Compound, Space group, System, Functional, Result
Ti2CN, R-3m, -, GGA-PBEsol, electronic density of states near the Fermi level (within about 0.2 eV) 0.312 states/eV per atom; mean Fermi velocity ⟨v_F⟩ 6.317 10⁵ m/s
SnSb (tin antimonide), I-4m2, "(100) surface, 14.9-Å-thick slab", GGA-PBE, electronic density of states near the Fermi level (within about 0.2 eV) 0.526 states/eV per atom
(0001) omega-phase zirconium surface, -, 8.3-Å-thick slab, GGA-PBE, electronic density of states near the Fermi level (within about 0.2 eV) 1.351 states/eV per atom
SnSi, Pmma, -, GGA-PBE, electronic density of states near the Fermi level (within about 0.2 eV) 0.149 states/eV per atom
VNbS4, Cmmm, "(010) surface, 8.3 Å film", GGA-PBEsol, electronic density of states near the Fermi level (within about 0.2 eV) 0.689 states/eV per atom
(100) V2Al5 surface, P4/mbm, 4.5-Å-thick slab, revPBE, electronic density of states near the Fermi level (within about 0.2 eV) 1.380 states/eV per atom
MnFeSe2, P-4m2, "sheet, 4 layers", rev-vdW-DF2, electronic density of states near the Fermi level (within about 0.2 eV) 0.893 states/eV per atom; spin polarization ratio near the Fermi energy 1.27 %; highest spin magnetic moment among all atomic sites 1.545 μ_B
Hf3AlN, Cmcm, "(110) surface, 6.3 Å film", RPBE, electronic density of states near the Fermi level (within about 0.2 eV) 0.951 states/eV per atom